DFT results

Formula & System & Method & Remark & Activation energy from the adsorbed state [eV] & ΔE‡ relative to the separated reactants [eV] \\
\hline
amorphous HfO2 with 6.7 OH per nm², carrying the product of O-H* + Ru(cymene)(chd) → O-Ru(cymene)(chd·H)* & reaction Ru(cymene)(chd·H)* + H2 → Ru(chd·H)(H2)* + cymene (with the co-reactant's H-H bond parted), 1.19 nm² cell & ωB97M-V//r2SCAN+rVV10 & not checked against measurements; a lower path may exist; a structure isn't fully relaxed; crowded by its periodic images; one patch of a glass that a learned potential made; the saddle may be that of another motion & 1.45 & 1.29 \\
bare TiN(100) & reaction Y(MeCp)3 → C18H20Y* + H* (by C-H scission, with the H going to the surface's N; Y(MeCp)3 = tris(methylcyclopentadienyl)yttrium), 1.16 nm² cell & optB88-vdW//r2SCAN+rVV10 & r2SCAN+rVV10 missed its lab check on barriers & 1.20 & 0.04 \\